the reaction SiN(CH3)2* → N(CH3)2* + Si* on Si-terminated TaSi2(10-12)
functional: harmonic transition-state theory on RPBE//rev-vdW-DF2
lg(k_fwd/s⁻¹) at 200 °C: 2.4
lg(k_fwd/s⁻¹) at 300 °C: 4.2
lg(k_fwd/s⁻¹) at 400 °C: 5.4
log10 of the backward rate constant in site⁻¹ s⁻¹ at 300 °C and unit coverages: 6.4

HfO2/Ge(001) stack, O atom (bonded to 2 Hf at 1.97 to 2.03 Å with an angle of 111°; 1.2 Å into the amorphous HfO2 from the interface) in a stack
functional: PBEsol ΔSCF on HSE06 geometries
remark: atoms' shifts narrowly missed their lab check; one small model of the interface
O 1s core-level shift with respect to the mean binding energy in the a-HfO2 interior: -1.09 eV
initial-state component of the oxygen 1s chemical shift from the mean peak position inside the amorphous HfO2: -0.78 eV
final-state contribution to the O 1s core-level shift relative to the mean line inside the amorphous HfO2: -0.31 eV

gas-phase reaction SiI3N(C(CH3)(NCH(CH3)2))(CH(CH3)2) → CH3CH(CH3)NC(CH3)NC(CH3)CH3 + SiHI3
functional: RPBE//PBE0-D3(BJ)
remark: not checked against measurements
ΔH_r(T = 298 K): 73.7 kJ/mol

B1 magnesium oxide, vanadium replacing Mg
functional: r2SCAN with HSE06 band edges
remark: less sure for a partly filled d or f shell; an unsure finite-size correction; the host's gap may be too narrow; this method missed its lab check
E(+3/+2) - E_VBM: 1.01 eV
E_CBM - E(+3/+2): 5.53 eV

InGaZnO4 [P2/m], Al on Zn's site next to a vacancy of Zn, Ga and Zn ordered in rows, charge 0, spin 1/2, about C1 symmetry, nucleus: O with 1 Ga at 1.90 Å and 1 Zn at 2.00 Å, with the most spin
functional: HSE06 hybrid DFT
remark: this charge is never the stable one
smallest-magnitude principal value of the ¹⁷O hyperfine tensor: 78.7 MHz
¹⁷O HFC principal value A_ii (second largest in magnitude): 79.6 MHz
principal component of A(¹⁷O) with the largest absolute value: -297 MHz
core-polarization contribution to the ¹⁷O isotropic hyperfine coupling constant: 108 MHz

gas-phase reaction Rh(C2H4)2(acac) → Rh(C2H4)(acac) + C2H4, acac: acetylacetonate
functional: a collision-limit estimate on CCSD(T)//PBE0-D3(BJ) with Lindemann falloff
remark: not checked against measurements
common logarithm of an upper bound to k in s⁻¹ at 300 °C, N2 bath gas at 100 Pa: 2.5

gas-phase dissociative ionization e⁻ + Ti(OtBu) → Ti + OtBu⁺ (rearranged) + 2 e⁻
functional: PBE0-D3(BJ)//ωB97X-D3(BJ)
remark: not checked against measurements; a ground state's spin is unsure
reaction threshold energy from thermochemistry at 0 K: 9.96 eV

bare TiN(100), reaction Mo(C6H6)2 → C12H11Mo* + H* (by C-H scission, on the surface's metal atoms) at a full inhibitor layer of bis(dimethylamino)dimethylsilane (bound by SiMe2(NMe2)2 → SiC4H12N* + C2H6N*; 1.1 per nm²), 1.78 nm² cell
functional: r2SCAN+rVV10
remark: not checked against measurements; from a constrained structure, not a true saddle; its electronic state is in doubt
activation energy E_a referenced to the adsorbed state: 1.95 eV

AlCl adsorbed on NiAl(110) exposing both Al and Ni atoms
functional: RPBE//rev-vdW-DF2
remark: the same calculation in rev-vdW-DF2 missed its lab check
adsorption energy E_ads (negative = bound): -2.01 eV
formation energy with Al(s), HCl(g) and H2(g) as reference states: -1.67 eV

amorphous Al2O3 with 7.2 OH per nm², reaction SiMe3(OMe) → SiMe3* + OMe* (SiMe3(OMe) = methoxytrimethylsilane), 1.11 nm² cell
functional: r2SCAN+rVV10
remark: this method missed its lab check on barriers; one patch of a glass that a learned potential made; the slab has a lower form
activation energy E_a referenced to the adsorbed state: 1.12 eV
ΔE‡ relative to the separated reactants: -0.06 eV

amorphous HfO2 with 6.7 OH per nm², reaction O-H* + HfCp(NMe2)3 → O-Hf(C5H5)(NMe2)2* + HNMe2 (HfCp(NMe2)3 = (cyclopentadienyl)tris(dimethylamido)hafnium) at a full inhibitor layer of aniline (bound by aniline + OH* → C6H6N* + H2O; 4.2 per nm²), 1.19 nm² cell
functional: r2SCAN+rVV10
remark: a surface atom is drawn up, over an unknown barrier; an unconfirmed saddle; one patch of a glass that a learned potential made
Bader atomic charge of the O atom taking part in the reaction, at the transition state: -1.24 e
Bader atomic charge of the H atom taking part in the reaction, at the transition state: 0.45 e
Bader atomic charge of the Hf atom taking part in the reaction, at the transition state: 2.38 e
Bader atomic charge of the N atom taking part in the reaction, at the transition state: -1.18 e

a-In–Ga–Zn–O with cation ratio In:Ga:Zn = 4:2:3, 18 O atoms (those within 4 Å of the defect) at an O vacancy holding one H (charge -1; as H on metal; the missing O was bonded to 2 In and 2 Ga; nearest metals In at 1.5 Å, Zn at 1.7 Å, In at 2.3 Å, Ga at 2.8 Å and Ga at 3.7 Å)
functional: r2SCAN meta-GGA
remark: not checked against measurements; a learned potential made the glass; metals trap two of the electrons, and in HSE06 such forms are almost never as stable as charge +1; without the cell's charged background, about 0.2 eV higher per unit of positive charge
average initial-state O 1s BE shift vs. the same atoms in the defect-free cell: 0.06 eV

a-SiO2 (4.1 OH/nm²), N atom (in a molecule with no bond to the surface; bonded to 2 N; accepting an H bond from O) of intact adsorbed benzotriazole, surface coverage 0.69 nm⁻²
functional: HSE06 ΔSCF on r2SCAN+rVV10 geometries
remark: not checked against measurements; one small patch, and a learned potential made the glass; the surface is metastable, as it has a lower form
core-level N 1s binding-energy shift (relative to N bonded to 2 N in gaseous benzotriazole): 0.19 eV

coincidence interface of Ir(111) with Ti-terminated TiN(111), 16:13 surface unit cells, twist angle 13.9°, in-plane strain in TiN of 0.8% and 0.8%
functional: DFT (PBEsol)
remark: not checked against measurements; an idealized interface
W_sep for cleavage within the Ir, interfacial Ir layer left on the interface: 4.05 J/m²

a free-standing (011) film of 6 cation layers cut from monoclinic (P21/c) ZrO2, bare
functional: PBEsol on r2SCAN+rVV10 geometries
remark: not checked against measurements
surface energy σ (mean of both faces): 1.49 J/m²
energy with respect to the bulk monoclinic (P21/c) phase: 586.1 meV per cation
absolute vacuum-level difference between the two surfaces: 0.00 eV

cubic ruthenium aluminide [Pm-3m, #221], randomly located ruthenium vacancy defects (V_Ru), Ru-site fraction 6%, overall site fraction 2.8/100
functional: DFT (PBEsol)
mass density: 7.73 g/cm3
volume change relative to the perfect crystal with the same number of lattice sites (uncertainty at least 0.5 percentage points): -0.4 %